First-principles data

At the rev-vdW-DF2 level, As_Ti defect at a depth of 4.5 Å in Si-terminated C49-TiSi2(021) (axes a < c < b, As relaxes off the site) (remark: the real surface would probably be partly covered by its own adatoms; metastable, as a structure with a displaced host atom lies lower) shows an As height above the topmost atoms of the clean surface of -3.65 Å, an off-center displacement of As of 0.84 Å, a shortest d(As–Si) of 2.48 Å, a q_Bader(As) of -0.51 e and a largest shift in a host atom's position of 0.64 Å.